Calculated properties

When Mn5Fe5Ga2 (Cm) is calculated with r²SCAN (remark: the magnetic order is undecided), the largest local moment is 3.44 μ_B, the saturation magnetisation μ_0M_s is 0.49 T and the absolute value of the spin polarization at EF is 14 %.
We ran r²SCAN on tetragonal Pt2MnSc (P4/mmm) and found that its minimum anti-site pair energy is 0.73 eV.
We ran HSE06 on Ca5MnO6 (C2/m) and found that its E_form is -2.80 eV/atom.
We ran r²SCAN on Ca2Ni3Si5 (Ibam) and found that its G is 62 GPa and its tensile modulus is 158 GPa.
We ran r²SCAN on tetragonal Pd32Fe31Hf (I4/mmm) and found that its net spin moment is 1.68 μB per atom.
When tetragonal VTaHfN (P4/nmm) is calculated with r²SCAN, the net spin moment is 0.00 μB per atom.
We ran r2SCAN+rVV10 on orthorhombic Be2ZnSe3 (Fdd2) and found that its D_calc is 4.72 g/cm3, its E_hull (compound itself excluded from the hull) is 13 meV atom⁻¹ and its cohesive energy per atom is 3.81 eV/atom.
We ran py-sc-fermi, on r2SCAN's energies with HSE06's band edges on orthorhombic SnZnMgO4 (Imma) (put: In, on: Mg, density: saturated, kelvin: 300, level: hse06-edges) and found that its log10 of the free electron concentration in cm⁻³ at 300 K is 15.9, its log₁₀ of the number of donor atoms incorporated in the lattice per cubic centimeter is 19.1 and its Fermi level position below the conduction band minimum at 300 K is 0.16 eV.
We ran a hydrogen-like model (on r2SCAN's band mass) on interstitial Li in BaMg2O3 (Immm) (remark: a hydrogen-like estimate) and found that its donor depth below Ec is 0.03 eV and its deepest defect level measured from the nearest band edge is 0.03 eV.
When a monoclinic In6Te7(101) slab (P2_1/m) is calculated with r2SCAN+rVV10, the surface energy σ is 0.35 J/m2.
We ran the study of doping limits (r2SCAN, against HSE06's band edges) on CdIn2GeN4 (I-42m) and found that its n-type Fermi-level pinning position below the conduction band edge is -1.82 eV, its EF − EV at the p-type doping limit is 2.04 eV and its lesser of the p-type doping limit above EV and the n-type doping limit below EC is -1.82 eV.
We ran r²SCAN on an orthorhombic RhScGe(101) slab (Pnma) and found that its molecular CH4 adsorption energy (DFT, r2SCAN) is -0.24 eV.
We ran r²SCAN on an orthorhombic Ni2As(111) slab (Cmc2_1) (nonmagnetic calculation) and found that its surface energy σ is 1.15 J/m2.
When tetragonal Mg12Sc (I4/mmm) is calculated with r²SCAN, the net spin moment is 0.00 μB per atom.
We ran HSEsol on orthorhombic V3LaO9 (C222_1) and found that its calculated VBM–CBM gap is 4.25 eV.
When a hexagonal Ga2Fe6B(11-20) slab (P-62m) is calculated with r²SCAN, the surface energy σ is 1.98 J/m2.